Simulation summary

[rev-vdW-DF2] tetragonal strontium copper arsenide Sr2Cu6As5 [#139] (remark: doubtful: it includes the strain energy of another functional's geometry): formation energy from the elements = -0.35 eV/atom
[PET-MAD-S 1.6 (machine-learned potential)] monoclinic ScPdIn2 intermetallic [#12]: formation energy from the elements = -0.63 eV/atom
[SevenNet-0 (machine-learned potential)] trigonal MnRh3Ga2 intermetallic [#164]: formation energy from the elements = -0.60 eV/atom
[HSE06] monoclinic silver fluoride Ag5F6 [#12] (remark: doubtful: it includes the strain energy of another functional's geometry): formation energy from the elements = -1.00 eV/atom
[PBEsol] orthorhombic Al4GaNP4 [#44]: formation energy from the elements = -0.55 eV/atom
[AM05] Li4S3OH4 [Pm]: formation energy from the elements = -0.96 eV/atom
[PBEsol] cubic Ta12IrRh3 intermetallic [#202]: formation energy from the elements = -0.37 eV/atom
[TPSS] cubic indium gallium phosphide InGa3P4 [#221] (remark: doubtful: it includes the strain energy of another functional's geometry): formation energy from the elements = 0.01 eV/atom
[MACE-MPA-0 (machine-learned potential)] HfNb3In2 [P1]: formation energy from the elements = 0.00 eV/atom
[LDA] Sc2Pd2Pb [P4/mbm] (remark: doubtful: it includes the strain energy of another functional's geometry): formation energy from the elements = -0.82 eV/atom
[rMS-RPBEl] trigonal Ga6Al2N7P [#156] (remark: doubtful: it includes the strain energy of another functional's geometry): formation energy from the elements = -0.45 eV/atom
[PBEsol] monoclinic silver cadmium indium selenide AgCdInSe3 [#8]: formation energy from the elements = -0.42 eV/atom
[HSE06] trigonal BaPtTeO6 [#149]: formation energy from the elements = -1.44 eV/atom
[PET-MAD-S 1.6 (machine-learned potential)] monoclinic La3Y3P2S4 [#8]: formation energy from the elements = -2.22 eV/atom
[r2SCAN] trigonal Hf6CN2 [#162]: formation energy from the elements = -1.17 eV/atom
[PBEsol] hexagonal Mg3Y2Cu intermetallic [#194]: formation energy from the elements = -0.05 eV/atom
[HSE06] monoclinic Cs4Rb4ZnHgBi4 [#12]: formation energy from the elements = -0.45 eV/atom
[PBEsol] monoclinic Sn3Bi6Sb2As [#12]: formation energy from the elements = 0.05 eV/atom
[r2SCAN] rhombohedral PtAgCu2 intermetallic [#166]: formation energy from the elements = -0.02 eV/atom
[PBEsol] cubic manganese copper sulfide Mn4CuS8 [#216] (remark: not the ground state): formation energy from the elements = -0.62 eV/atom
[HSE06] hexagonal MoZn3 intermetallic [#194] (remark: doubtful: it includes the strain energy of another functional's geometry): formation energy from the elements = 0.02 eV/atom
[r2SCAN+D3(BJ)] TaMoS2Se2 [Pmc21]: formation energy from the elements = -1.00 eV/atom
[rMS-RPBEl] monoclinic In6P2As3Sb [#10] (remark: doubtful: it includes the strain energy of another functional's geometry): formation energy from the elements = 0.03 eV/atom
[N12] D019 MoIr3 (remark: doubtful: it includes the strain energy of another functional's geometry): formation energy from the elements = -0.34 eV/atom
[r2SCAN+D3(BJ)] monoclinic AlInGa6Te6S2 [#8]: formation energy from the elements = -0.51 eV/atom
[r2SCAN+SOC] BaAgZn2 [R3m]: formation energy from the elements = -0.21 eV/atom
[HSE06] orthorhombic Mg5In intermetallic [#38] (remark: doubtful: it includes the strain energy of another functional's geometry): formation energy from the elements = -0.04 eV/atom
[SOGGA11] orthorhombic Ir3RhAl12 intermetallic [#44]: formation energy from the elements = -0.77 eV/atom
[r2SCAN] orthorhombic NiAu2CuSn2 intermetallic [#71]: formation energy from the elements = -0.08 eV/atom
[MACE-MPA-0 (machine-learned potential)] triclinic molybdenum tungsten iron sulfide MoW5Fe2S8 [#1]: formation energy from the elements = -0.37 eV/atom
[r2SCAN] orthorhombic BiF2Cl [#63]: formation energy from the elements = -2.11 eV/atom
[rVV10] triclinic HfZrTiS2Se4 [#2]: formation energy from the elements = -1.35 eV/atom